DFT results

* orthorhombic RhSn (#62), biaxially strained by +2.4% in the (100) plane: DFT (PBEsol) density of states within about 0.2 eV of the Fermi level 0.442 states/eV per atom, energy relative to the unstrained cell 8.559 meV/atom, mean in-plane stress, positive in tension 3.149 GPa
* tetragonal Co4Ga2MgW (#123): DFT (PBEsol) density of states within about 0.2 eV of the Fermi level 0.520 states/eV per atom, spin polarisation near the Fermi level 63.22 %, largest spin moment on one atom 0.567 μB
* MnFe4Ni3 (Pmm2): AM05 (remark: doubtful) density of states within about 0.2 eV of the Fermi level 1.152 states/eV per atom, spin polarisation near the Fermi level -7.47 %, largest spin moment on one atom 2.583 μB
* cubic BPd6Sc2 (#225): vdW-DF2 density of states within about 0.2 eV of the Fermi level 0.726 states/eV per atom
* Heusler FeCo2Ge (Fm-3m): DFT-LDA (remark: doubtful: the average over energy may be far from the value at the Fermi level itself, and can even change the other way) density of states within about 0.2 eV of the Fermi level 1.359 states/eV per atom
* B2 AlPd (#221): hybrid DFT (HSE06) density of states within about 0.2 eV of the Fermi level 0.258 states/eV per atom, mean Fermi velocity 12.74 10⁵ m/s
* Y2Cu2Cd (Immm): optB88-vdW density of states within about 0.2 eV of the Fermi level 0.823 states/eV per atom
* rutile CrO2 (#136): DFT (r2SCAN) (remark: not the ground state) density of states within about 0.2 eV of the Fermi level 0.375 states/eV per atom, largest spin moment on one atom 1.714 μB